{"compound": "Ba4Zr3O10", "space_group": "I4/mmm, No. 139", "method": "WC", "V/N [Å^3/atom]": 15.5}
{"compound": "BaSr3Cl4Br4", "space_group": "I4mm, No. 107", "method": "DFT (PBEsol)", "minimum optical phonon frequency ω_min at the Γ point (imaginary modes negative) [cm^-1]": 49.37, "ε∞ (isotropic average)": 3.242, "mean long-wavelength refractive index": 1.800, "optical anisotropy Δn (ne − no)": -0.011}
{"compound": "Ba2ZrPdO6", "space_group": "Fm-3m", "method": "DFT (r2SCAN)", "ΔEf [eV per atom]": -2.62}
{"compound": "TaGe", "space_group": "Cmmm, No. 65", "method": "SCAN+rVV10", "average DOS within approximately ±0.4 eV of the Fermi level [states/eV per atom]": 0.626}